## tetragonal BaPtIn3 (space group P4/nmm)
r²SCAN results
interband ε2 (3 eV): 13
interband ε2 (5 eV): 4.2